Simulation summary

1. Ag4GeSb3Te8 [R-3m], Se substituting for Te (next to 3 Ag and 3 Sb), 12.5% Se: r2SCAN lattice constant a 8.516 angstrom, lattice constant c 20.66 angstrom, avg. dopant–NN distance (6 neighbors) 2.926 angstrom, lattice volume change on a per-atom basis -1.942 %
2. Na$_{2}$MnSiSe$_{4}$ [P$\bar{4}$, no. 81], Si$_{\mathrm{Mn}}^{0}$ (site 2 of 2), calculated in a cell of 32 atoms: optB86b-vdW total magnetization of the cell 5 μ_B, maximum atom-resolved spin moment 4.176 μ_B
3. hafnium zirconium silicide Hf$_{2}$Zr$_{4}$Si$_{3}$ [Amm2, no. 38]: PBEsol incompressibility 139 GPa
4. BaAg5Zn2 [Immm], (010) surface, 11.4 Å film: HSE06 computed E$_{gap}$ 0.0 eV
5. GeSiO$_{4}$ [Pc, no. 7], Si$_{\mathrm{Ge}}^{0}$, 24-site supercell, all Δμ = 0 relative to the elemental phases: r2SCAN (remark: doubtful) energy of formation -3.8 eV
6. rubidium zinc phosphide RbZnP [P$\bar{6}$m2, no. 187]: SG4 (remark: doubtful) one-third of the trace of the high-frequency dielectric tensor 8.545, directionally averaged long-wavelength refractive index 2.923
7. calcium tin telluride Ca$_{2}$SnTe$_{3}$ [Immm, no. 71], (100) surface, film 8.9 angstroms in thickness: LDA electron affinity χ 3.3 eV
8. NaMoCl6 [R-3], neutral Na vacancy, 32-atom cell: MS-B86bl D(E) averaged from about 0.4 eV below to about 0.4 eV above E$_{F}$ 0.341 states/eV per atom, DOS spin polarization near E$_{F}$ 91.62 %, total magnetization of the cell 3 μ_B, maximum atom-resolved spin moment 0.778 μ_B
9. LaRhNiSnSb [P4/nmm], (100) surface, 8.8 Å film: HSE06 (remark: doubtful: it includes the strain energy of another functional's geometry) γ$_{surf}$ 1.1 J m-2
10. sodium scandium bromide Na$_{3}$ScBr$_{6}$ [P$\bar{3}$1c, no. 163], (0001) surface, film 12.9 angstroms in thickness: r2SCAN electron affinity χ 3.9 eV
11. Sn2SiSe3S [Cm]: WC computed E$_{gap}$ 0.7 eV
12. MnFeNi$_{2}$ intermetallic [R3m, no. 160]: SevenNet-l3i5 (machine-learned potential) softest optical mode frequency at q = 0 (negative if unstable) 84.60 cm⁻¹
13. Fe$_{2}$IrRh$_{3}$Pt$_{3}$ intermetallic [Cm, no. 8]: HSE06 (remark: not the ground state; doubtful) average volume per atom 14 Å³/atom
14. Rb2BaO2 [C2/m], La substituting for Ba, 1 in 7: PBEsol (remark: doubtful) total magnetization of the cell 0.000 μ_B, maximum atom-resolved spin moment 0.000 μ_B
15. SnI2O6F2, sheet: HISS ionization energy 8.8 eV
16. La$_{3}$Pd$_{2}$Au$_{3}$ intermetallic [Cmcm, no. 63]: r2SCAN computed E$_{gap}$ 0.0 eV